Calculated properties

[r2SCAN] Nb3 O24 P6 Zr1 (R3): ρ = 3.14 g/cm^3
[r2SCAN] AgPtF4 (I4/mcm): ρ = 7.45 g/cm^3
[r2SCAN] La2 Pd4 Sn3 Zn1 (P4̄m2): ρ = 8.48 g/cm^3
[r2SCAN] ZnGa14Al (P4/mmm) (remark: elastically unstable): ρ = 6.36 g/cm^3
[r2SCAN] Ba1 O7 P2 Pb1 (Pnma): ρ = 4.98 g/cm^3
[r2SCAN] As1 Ba6 Pd1 (P3̄1c): ρ = 3.95 g/cm^3
[r2SCAN] Mg1 Rh4 Zr3 (R3̄m) (remark: elastically unstable): ρ = 8.60 g/cm^3
[r2SCAN] Fe1 La2 Ru3 (R3̄m): ρ = 9.46 g/cm^3
[r2SCAN] Cr1 Fe2 Rh2 (C2/c): ρ = 9.30 g/cm^3
[r2SCAN] F7 Li1 Yb2 (Cmm2): ρ = 5.04 g/cm^3
[r2SCAN] Al2 Ir2 Mn2 Ta1 Ti1 (P4̄m2): ρ = 11.7 g/cm^3
[r2SCAN] wurtzite-derived β-copper gallium oxide: ρ = 5.76 g/cm^3 [expt.: CuGaO2 (R-3m): density = 6.034 g/cm³ (X-ray)]
[r2SCAN] CeAu4Zn2 (I4/mmm): ρ = 13.4 g/cm^3
[r²SCAN+rVV10] K3TlPu2S6 (C2/m): ρ = 5.11 g/cm^3
[r²SCAN+rVV10] C₆H₈CdI₂N₄ (C2/c): ρ = 2.95 g/cm^3
[r2SCAN] Ag1 In4 (I4/m): ρ = 7.90 g/cm^3
[r²SCAN+U] Fe2Mo3O8 (Cmc21): ρ = 5.98 g/cm^3 [expt.: Fe2Mo3O8 (kamiokite, P63mc): density = 6.02 g/cm³ (X-ray density from cell)]
[r2SCAN] silver tellurate (C2/c): ρ = 7.08 g/cm^3
[r2SCAN] BaY4Si3O13 (P63): ρ = 4.85 g/cm^3
[r2SCAN] Ca1 F11 Zr2 (Ibam): ρ = 3.39 g/cm^3
[r2SCAN] Ag2 Mg1 O4 (I4₁/a): ρ = 6.33 g/cm^3
[r²SCAN+U] InCr(BF4)2 (C2/m): ρ = 3.18 g/cm^3
[r²SCAN+rVV10] Cu2Te3 (C2/m): ρ = 7.39 g/cm^3
[r2SCAN] Sr2WO5 (Cmcm): ρ = 5.45 g/cm^3
[r²SCAN+rVV10] Bi1 La3 Ru1 (Pnma): ρ = 7.82 g/cm^3
[r2SCAN] CaIn2F8 (C2/m) (remark: elastically unstable): ρ = 5.49 g/cm^3
[r2SCAN] Ag1 S5 Sb3 (C2/m): ρ = 4.94 g/cm^3
[r2SCAN] Ba2 Nb1 O4 (P2₁/c): ρ = 5.52 g/cm^3
[r2SCAN] Ba2 Ge3 In1 Pt4 (P4̄m2): ρ = 10.7 g/cm^3
[r2SCAN] Ti7 V6 (R3̄m): ρ = 5.27 g/cm^3
[r²SCAN+rVV10] In2Te2S (C2/m): ρ = 4.94 g/cm^3
[r2SCAN] Sr2Ti3O8 (C2/m): ρ = 4.29 g/cm^3